DFT results

Q: What does DFT (PBEsol) give for Mg-doped tetragonal (P42/nmc) Hf<sub>0.5</sub>Zr<sub>0.5</sub>O<sub>2</sub> with Mg on 3.12% of cation sites and compensating vacancies on 1.56% of O sites (clamped to the polar phase's (111) plane at -1% biaxial strain, in its own lowest orientation, one quasi-random Zr16Hf15MgO63 cell) (remark: not checked against measurements; the tetragonal cell is distorted, and is tetragonal only on average)?
A: The shortest lattice parameter of the pseudocubic cell is 5.072 Å, the b<sub>pc</sub> (a<sub>pc</sub> ≤ b<sub>pc</sub> ≤ c<sub>pc</sub>) is 5.079 Å and the longest pseudocubic lattice parameter is 5.149 Å.

Task: estimate the r²SCAN+rVV10 result for Dy-doped monoclinic Hf<sub>0.5</sub>Zr<sub>0.5</sub>O<sub>2</sub> (P21/c) with Dy on 12.5% of cation sites and charge-compensating vacancies on 3.12% of O sites (stress-free, one quasi-random Hf14Zr14Dy4O62 cell) (remark: not checked against measurements).
Answer: shortest lattice parameter of the pseudocubic cell 5.159 Å, b<sub>pc</sub> (a<sub>pc</sub> ≤ b<sub>pc</sub> ≤ c<sub>pc</sub>) 5.223 Å and longest pseudocubic lattice parameter 5.311 Å

Q: What does r²SCAN+rVV10 give for Ca-doped monoclinic Hf<sub>0.5</sub>Zr<sub>0.5</sub>O<sub>2</sub> (P21/c) with Ca on 3.12% of cation sites and charge-compensating vacancies on 1.56% of O sites (clamped to the polar phase's (001) plane at -2% biaxial strain, in its own lowest orientation, one quasi-random Zr16Hf15CaO63 cell) (remark: not checked against measurements)?
A: The shortest lattice parameter of the pseudocubic cell is 4.944 Å, the b<sub>pc</sub> (a<sub>pc</sub> ≤ b<sub>pc</sub> ≤ c<sub>pc</sub>) is 5.148 Å and the longest pseudocubic lattice parameter is 5.363 Å.

Q: What does r²SCAN+rVV10 give for Sr-doped tetragonal (P42/nmc) Hf<sub>0.5</sub>Zr<sub>0.5</sub>O<sub>2</sub> with Sr on 6.25% of cation sites and compensating vacancies on 3.12% of O sites (clamped to the polar phase's (111) plane at 0% biaxial strain, in its own lowest orientation, one quasi-random Hf15Zr15Sr2O62 cell) (remark: not checked against measurements; the tetragonal cell is distorted, and is tetragonal only on average)?
A: The shortest lattice parameter of the pseudocubic cell is 5.126 Å, the b<sub>pc</sub> (a<sub>pc</sub> ≤ b<sub>pc</sub> ≤ c<sub>pc</sub>) is 5.140 Å and the longest pseudocubic lattice parameter is 5.153 Å.

Q: What does r²SCAN+rVV10 give for non-polar orthorhombic (Pbcn) HfO2 with Zr on 75% of the cation sites, with the dopants filling adjacent cation planes in turn, normal to the polar phase's a axis (stress-free, Zr24Hf8O64 cell)?
A: The shortest lattice parameter of the pseudocubic cell is 4.979 Å, the b<sub>pc</sub> (a<sub>pc</sub> ≤ b<sub>pc</sub> ≤ c<sub>pc</sub>) is 5.202 Å and the longest pseudocubic lattice parameter is 5.678 Å.

Q: What does DFT (PBEsol) give for Sr-doped monoclinic Hf<sub>0.5</sub>Zr<sub>0.5</sub>O<sub>2</sub> (P21/c) with Sr on 3.12% of cation sites and charge-compensating vacancies on 1.56% of O sites (clamped to the polar phase's (111) plane at -1% biaxial strain, in its own lowest orientation, one quasi-random Zr16Hf15SrO63 cell) (remark: not checked against measurements; the monoclinic phase is strongly distorted)?
A: The shortest lattice parameter of the pseudocubic cell is 5.066 Å, the b<sub>pc</sub> (a<sub>pc</sub> ≤ b<sub>pc</sub> ≤ c<sub>pc</sub>) is 5.164 Å and the longest pseudocubic lattice parameter is 5.375 Å.

Q: What does HSE06 hybrid DFT give for tetragonal (P42/nmc) HfO<sub>2</sub> with Ce on 12.5% of the cation sites, the dopants occupying adjacent cation planes in turn, normal to the c axis of the polar phase (stress-free, Hf28Ce4O64 cell) (remark: not checked against measurements; the tetragonal cell is distorted, and is tetragonal only on average)?
A: The shortest lattice parameter of the pseudocubic cell is 5.133 Å, the b<sub>pc</sub> (a<sub>pc</sub> ≤ b<sub>pc</sub> ≤ c<sub>pc</sub>) is 5.141 Å and the longest pseudocubic lattice parameter is 5.172 Å.

Task: estimate the DFT-LDA result for tetragonal (P42/nmc) ZrO2 with Gd on 12.5% of the cation sites, Ce on 6.25% of the cation sites and compensating vacancies on 3.12% of the O sites (stress-free, one quasi-random Zr26Gd4Ce2O62 cell) (remark: not checked against measurements).
Answer: shortest lattice parameter of the pseudocubic cell 5.096 Å, b<sub>pc</sub> (a<sub>pc</sub> ≤ b<sub>pc</sub> ≤ c<sub>pc</sub>) 5.113 Å and longest pseudocubic lattice parameter 5.120 Å

Q: What does DFT-LDA give for Hf<sub>0.5</sub>Zr<sub>0.5</sub>O<sub>2</sub> with the antipolar Pbca structure (clamped to the polar phase's (001) plane at -3% biaxial strain, in its own lowest orientation, one quasi-random Hf16Zr16O64 cell) (remark: not checked against measurements)?
A: The shortest lattice parameter of the pseudocubic cell is 4.847 Å, the b<sub>pc</sub> (a<sub>pc</sub> ≤ b<sub>pc</sub> ≤ c<sub>pc</sub>) is 5.042 Å and the longest pseudocubic lattice parameter is 5.237 Å.

Q: What does HSE06 hybrid DFT give for HfO<sub>2</sub> with the monoclinic P21/c structure and dual cation substitution by Y (12.5%) and Nb (12.5%) (stress-free, one quasi-random Hf24Y4Nb4O64 cell) (remark: not checked against measurements)?
A: The shortest lattice parameter of the pseudocubic cell is 5.144 Å, the b<sub>pc</sub> (a<sub>pc</sub> ≤ b<sub>pc</sub> ≤ c<sub>pc</sub>) is 5.190 Å and the longest pseudocubic lattice parameter is 5.325 Å.

Task: estimate the DFT-LDA result for ZrO<sub>2</sub> with the monoclinic P21/c structure and dual cation substitution by La (3.12%) and Ta (3.12%) (stress-free, one quasi-random Zr30LaTaO64 cell) (remark: not checked against measurements).
Answer: shortest lattice parameter of the pseudocubic cell 5.098 Å, b<sub>pc</sub> (a<sub>pc</sub> ≤ b<sub>pc</sub> ≤ c<sub>pc</sub>) 5.196 Å and longest pseudocubic lattice parameter 5.237 Å

Task: estimate the r²SCAN+rVV10 result for Ce-doped orthorhombic Pbcn HfO<sub>2</sub> with 6.25% of cation sites doped (clamped to the polar phase's (001) plane at -3% biaxial strain, in its own lowest orientation, one quasi-random Hf30Ce2O64 cell) (remark: not checked against measurements).
Answer: shortest lattice parameter of the pseudocubic cell 4.895 Å, b<sub>pc</sub> (a<sub>pc</sub> ≤ b<sub>pc</sub> ≤ c<sub>pc</sub>) 5.094 Å and longest pseudocubic lattice parameter 5.788 Å

Task: estimate the DFT-LDA result for Hf<sub>0.5</sub>Zr<sub>0.5</sub>O<sub>2</sub> + 6.25 at.% Si (cation basis), orthorhombic Pbca, antipolar (clamped to the polar phase's (001) plane at -1% biaxial strain, in its own lowest orientation, one quasi-random Hf15Zr15Si2O64 cell) (remark: not checked against measurements).
Answer: shortest lattice parameter of the pseudocubic cell 4.929 Å, b<sub>pc</sub> (a<sub>pc</sub> ≤ b<sub>pc</sub> ≤ c<sub>pc</sub>) 5.011 Å and longest pseudocubic lattice parameter 5.174 Å

Q: What does DFT-LDA give for ZrO<sub>2</sub> with the monoclinic P21/c structure and dual cation substitution by La (6.25%) and V (6.25%) (stress-free, one quasi-random Zr28La2V2O64 cell) (remark: not checked against measurements)?
A: The shortest lattice parameter of the pseudocubic cell is 5.101 Å, the b<sub>pc</sub> (a<sub>pc</sub> ≤ b<sub>pc</sub> ≤ c<sub>pc</sub>) is 5.174 Å and the longest pseudocubic lattice parameter is 5.311 Å.

Task: estimate the r2SCAN meta-GGA result for Zn-doped tetragonal (P42/nmc) Hf<sub>0.5</sub>Zr<sub>0.5</sub>O<sub>2</sub> with Zn on 3.12% of cation sites and compensating vacancies on 1.56% of O sites (clamped to the polar phase's (111) plane at 0% biaxial strain, in its own lowest orientation, one quasi-random Zr16Hf15ZnO63 cell) (remark: not checked against measurements).
Answer: shortest lattice parameter of the pseudocubic cell 5.084 Å, b<sub>pc</sub> (a<sub>pc</sub> ≤ b<sub>pc</sub> ≤ c<sub>pc</sub>) 5.085 Å and longest pseudocubic lattice parameter 5.213 Å

Task: estimate the r2SCAN meta-GGA result for tetragonal (P42/nmc) HfO2 with Y on 6.25% of the cation sites and compensating vacancies on 1.56% of the O sites (clamped to the polar phase's (001) plane at -2% biaxial strain, in its own lowest orientation, one quasi-random Hf30Y2O63 cell) (remark: not checked against measurements).
Answer: shortest lattice parameter of the pseudocubic cell 4.945 Å, b<sub>pc</sub> (a<sub>pc</sub> ≤ b<sub>pc</sub> ≤ c<sub>pc</sub>) 5.127 Å and longest pseudocubic lattice parameter 5.156 Å

Q: What does r2SCAN meta-GGA give for Sm:Hf<sub>0.5</sub>Zr<sub>0.5</sub>O<sub>2</sub> in the antipolar Pbca phase, 6.25 cation% Sm, with compensating V_O on 1.56% of O sites (stress-free, one quasi-random Hf15Zr15Sm2O63 cell) (remark: not checked against measurements)?
A: The shortest lattice parameter of the pseudocubic cell is 5.049 Å, the b<sub>pc</sub> (a<sub>pc</sub> ≤ b<sub>pc</sub> ≤ c<sub>pc</sub>) is 5.116 Å and the longest pseudocubic lattice parameter is 5.271 Å.

Task: estimate the r²SCAN+rVV10 result for monoclinic Hf<sub>0.5</sub>Zr<sub>0.5</sub>O<sub>2</sub> of space group P21/c doped with Al (6.25% of cation sites) and Ge (3.12% of cation sites), compensated by vacancies on 1.56% of O sites (stress-free, one quasi-random Zr15Hf14Al2GeO63 cell) (remark: not checked against measurements).
Answer: shortest lattice parameter of the pseudocubic cell 5.087 Å, b<sub>pc</sub> (a<sub>pc</sub> ≤ b<sub>pc</sub> ≤ c<sub>pc</sub>) 5.134 Å and longest pseudocubic lattice parameter 5.309 Å

Q: What does DFT-LDA give for Bi-doped tetragonal (P42/nmc) ZrO<sub>2</sub> with Bi on 6.25% of cation sites and compensating vacancies on 1.56% of O sites (stress-free, one quasi-random Zr30Bi2O63 cell) (remark: not checked against measurements)?
A: The shortest lattice parameter of the pseudocubic cell is 5.056 Å, the b<sub>pc</sub> (a<sub>pc</sub> ≤ b<sub>pc</sub> ≤ c<sub>pc</sub>) is 5.059 Å and the longest pseudocubic lattice parameter is 5.132 Å.

Task: estimate the r²SCAN+rVV10 result for Hf<sub>0.5</sub>Zr<sub>0.5</sub>O<sub>2</sub>, tetragonal, S.G. P42/nmc, cation sites 6.25% Al and 3.12% W (stress-free, one quasi-random Zr15Hf14Al2WO64 cell) (remark: not checked against measurements; the tetragonal cell is distorted, and is tetragonal only on average).
Answer: shortest lattice parameter of the pseudocubic cell 5.049 Å, b<sub>pc</sub> (a<sub>pc</sub> ≤ b<sub>pc</sub> ≤ c<sub>pc</sub>) 5.052 Å and longest pseudocubic lattice parameter 5.233 Å

Q: What does DFT-LDA give for Be-doped tetragonal (P42/nmc) ZrO<sub>2</sub> with Be on 3.12% of cation sites and compensating vacancies on 1.56% of O sites (clamped to the polar phase's (111) plane at -2% biaxial strain, in its own lowest orientation, one quasi-random Zr31BeO63 cell) (remark: not checked against measurements)?
A: The shortest lattice parameter of the pseudocubic cell is 5.011 Å, the b<sub>pc</sub> (a<sub>pc</sub> ≤ b<sub>pc</sub> ≤ c<sub>pc</sub>) is 5.016 Å and the longest pseudocubic lattice parameter is 5.113 Å.

Task: estimate the r²SCAN+rVV10 result for Gd:ZrO<sub>2</sub> in the antipolar Pbca phase, 12.5 cation% Gd, with compensating V_O on 3.12% of O sites (stress-free, one quasi-random Zr28Gd4O62 cell) (remark: not checked against measurements).
Answer: shortest lattice parameter of the pseudocubic cell 5.091 Å, b<sub>pc</sub> (a<sub>pc</sub> ≤ b<sub>pc</sub> ≤ c<sub>pc</sub>) 5.153 Å and longest pseudocubic lattice parameter 5.284 Å

Q: What does r2SCAN meta-GGA give for baddeleyite-type HfO<sub>2</sub> (P21/c) containing compensating V_O on 3.12% of the O sublattice and 12.5% Al (cation basis) that fills in turn neighboring cation planes whose normal is the polar phase's b axis (stress-free, Hf28Al4O62 cell) (remark: not checked against measurements)?
A: The shortest lattice parameter of the pseudocubic cell is 5.096 Å, the b<sub>pc</sub> (a<sub>pc</sub> ≤ b<sub>pc</sub> ≤ c<sub>pc</sub>) is 5.123 Å and the longest pseudocubic lattice parameter is 5.299 Å.

Q: What does DFT (PBEsol) give for ZrO<sub>2</sub> with the antipolar Pbca structure (clamped to the polar phase's (111) plane at -2% biaxial strain, in its own lowest orientation) (remark: not checked against measurements)?
A: The shortest lattice parameter of the pseudocubic cell is 4.994 Å, the b<sub>pc</sub> (a<sub>pc</sub> ≤ b<sub>pc</sub> ≤ c<sub>pc</sub>) is 5.037 Å and the longest pseudocubic lattice parameter is 5.210 Å.